Computed values

Q: What does PBEsol + dilute-defect thermodynamics give for an additional atom of hafnium in hafnium monosilicide [Pnma] (having taken the site of one Si, which it pushed off) (remark: not checked against measurements)?
A: The effective energy of formation of the defect at low temperature, stoichiometric crystal is 7.86 eV.

Task: estimate the r2SCAN ΔSCF on HSE06 geometries result for a Zr atom (bonded to 1 H at 2.02 Å and 6 O at 2.15 to 2.33 Å; bonded to the added H; 1.5 Å into the orthorhombic Hf0.5Zr0.5O2 from the interface) at an O vacancy with added H (charge 0; spin moment 1 μB; 0.7 Å into the orthorhombic Hf0.5Zr0.5O2 from the interface) in a stack of orthorhombic Hf0.5Zr0.5O2(100) on amorphous SiO2 (remark: atoms' shifts narrowly missed their lab check; one small model of the interface; the alloy is an ordered stand-in; the mean of any spin-split line).
Answer: Zr 3d binding-energy shift relative to the defect-free orthorhombic Hf₀.₅Zr₀.₅O₂ mean line -1.69 eV

Q: What does PBEsol ΔSCF on r2SCAN+rVV10 geometries give for a C atom (bonded to 3 H and Al; one of 2 alike) of intact adsorbed AlMe2Cl on amorphous SiO2 with 4.1 F per nm² (coverage 0.69 per nm²) (remark: not checked against measurements; one small patch, and a learned potential made the glass; the surface is metastable, as it has a lower form; at best metastable, as a reacted form is lower)?
A: The C 1s core-level shift (CLS) referenced to C coordinated by 3 H and Al in the free AlMe2Cl molecule is -0.92 eV.

Q: What does r2SCAN give for a free-standing 3.11 nm thick (111) film of Ir [Fm-3m] (14 atomic layers, with 7.8 N atoms/nm² adsorbed in an ordered layer on the top face) (remark: not checked against measurements; the adsorbed layer is unstable against desorbing as molecules)?
A: The [E(slab + n N) − E(slab) − (n/2) E(N₂)]/n without ZPE is 0.25 eV.

Task: estimate the RPBE + harmonic transition-state theory on rescaled r2SCAN geometries and vibrations result for migration of the oxygen interstitial in Ti₂CN [I4₁/amd] (at rest O takes a site of N and pushes that atom out, in the fastest direction, along [001]) (remark: not checked against measurements; the lowest interstitial has a host atom off its site, which may take a high barrier to reach; in the undisturbed crystal it would dissolve less, bind to vacancies much more strongly and perhaps move faster; most of the impurity would be trapped at vacancies, so a measured diffusivity would be lower; reaching this path from the most stable site may cost more).
Answer: log10 of the diffusion coefficient in m²/s at 100 °C -33.8, log10 of the diffusion coefficient in m²/s at 400 °C -22.0, log10 of the diffusion coefficient in m²/s at 800 °C -16.5, effective activation energy of diffusivity, −kB d(ln D)/d(1/T), at 400 °C 1.95 eV and log₁₀[D₀/(m² s⁻¹)] at 400 °C -7.4

Task: estimate the PW6B95-D3(BJ)//ωB97X-D3(BJ) result for the gas-phase conversion of the N,N'-dimethylacetamidinate complex Rh(Me-amd)(CO) to RhH(Me-amd)(GeH₃)(CO) by oxidative addition of GeH₄ (Me-amd: N,N'-dimethylacetamidinate) (remark: the same calculation in ωB97M-V missed its lab check on transition metals' reaction enthalpies).
Answer: ΔH_rxn at 298 K -144.3 kJ/mol

Task: estimate the r2SCAN result for a vacancy of O next to a vacancy of O in monoclinic HfO2 [P21/c] (on the O site with 4 Hf neighbours at a mean 2.20 Å and the O site with 4 Hf neighbours at a mean 2.20 Å, net spin 0 μB at charge -2 and 1 μB at charge -3) (remark: the spin is unsure; one charge would lose its carrier to a band; such barriers missed their lab check, and real ones can be far lower).
Answer: classical thermal barrier for electron capture from the 1D configuration-coordinate model, starting charge state -2 0.22 eV and Marcus electron-capture barrier, q = -2 0.22 eV

Q: What does rev-vdW-DF2 give for Ni on Pt's site beside a vacancy of Se in free-standing monolayer 1T-PtSe2 (remark: depends on the cell's size; not checked against measurements)?
A: The formation energy when neutral (from fcc Ni, fcc Pt and solid Se) is 2.09 eV.

Q: What does HSE06 on r2SCAN geometries give for a Ga atom (bonded to 4 O; 3.68 Å from the defect) at an O vacancy (charge +2; the missing O was bonded to 2 In and 1 Ga; nearest metals Ga at 2.1 Å, In at 2.2 Å, In at 2.4 Å, Ga at 2.9 Å and Ga at 3.4 Å) in amorphous InGaO_x (In/Ga = 1/2) (remark: such values missed their lab check; a learned potential made the glass)?
A: The C_Q(⁷¹Ga) is 12.4 MHz.

Q: What does rev-vdW-DF2 give for Al(CH₃)₃ adsorbed on the CO-precovered Al-terminated RuAl(100) surface (11.2 CO/nm²) (1.07 nm² cell) (remark: this method missed its lab check on clean surfaces; it may split as it lands; it binds differently on the clean surface)?
A: The change in adsorption energy relative to the clean surface (positive = weaker binding) is 1.19 eV.

Task: estimate the r2SCAN+rVV10 result for the reaction MoCl5 → MoCl4* + Cl* (dissociative adsorption) on Cu(100) clean surface (1.01 nm² cell) (remark: the saddle may be that of another motion).
Answer: zero-point vibrational energy (ZPVE) correction to the barrier height, measured from the adsorbed state -0.02 eV and zero-point vibrational energy (ZPVE) correction to the TS energy, relative to the separated reactants -0.01 eV

Q: What does r2SCAN give for a Ga atom (bonded to 4 O; 3.14 Å from the defect) at an O vacancy (charge +2; the missing O was bonded to 1 In and 2 Ga; nearest metals Ga at 2.0 Å, In at 2.1 Å, In at 2.8 Å, Ga at 3.0 Å and Ga at 3.1 Å) in a-InGaZnO₄ cooled at a rate of 270 × 10¹² K/s (remark: such values missed their lab check; a learned potential made the glass)?
A: The C_Q(⁷¹Ga) is 23.0 MHz and the electric field gradient asymmetry parameter is 0.44.

Q: What does RPBE at r2SCAN's lattice give for C on N's site next to Si on Al's site in wurtzite AlN [P63mc] (charge +1, Cs symmetry, atom: the defect's C, with 1 Si and 3 Al as neighbours)?
A: The Einstein frequency along the stiffest axis (all other atoms fixed) is 783 cm⁻¹.

Q: What does ωB97M-V/SMD//B3LYP-D4 with no outer waters give for aqueous [Ce(C4H5O6)(H2O)6]³⁺ (dodecahedral, singlet, ligand bound by 1 alcohol O and 1 carboxyl O, protonated at alcohol O and carboxyl O ×2; ligand, in any protonation state: L-tartrate)?
A: The WBI(Ce–O_alcohol) is 1.31, the Wiberg bond order of the Ce–O(carboxyl) bond is 0.38, the lowest Wiberg index between cerium and an aqua ligand is 0.38 and the greatest Ce–Ow Wiberg index among the water ligands is 0.45.

Task: estimate the r2SCAN+rVV10 result for a C atom (in C4H10AlO; bonded to 3 H and Al) of the adsorbed product of the step O-H* + AlMe2(OiPr) → O-AlMe(OiPr)* + CH4 on hydroxylated wurtzite ZnO(10-10), with 3.0 terminal OH, 3.0 bridging OH and 3.0 H2O per nm² (coverage 0.75 per nm²) (remark: the product may have lower forms).
Answer: shortest C–H bond length 1.09 Å, largest bond length d(C–H) 1.10 Å, r(C-Al) 1.95 Å and height above the topmost non-hydrogen atom of the adsorbate-free surface 2.9 Å

Q: What does r2SCAN+rVV10 give for the band of the wag of SH2 bonded to Zn (mixed with the rock of SH2 bonded to Zn; the lower in wavenumber of 2 such; one mode per cell) at the reacting site after the step S-H* + SiMe3(NMe2) → S-SiMe3* + HNMe2 on zinc-blende ZnS(110), with one H2S for each top Zn, a third of them split into SH and H (1.2 nm² cell) (remark: the product may have lower forms)?
A: The assigned motion's contribution to the vibrational band is 71 %.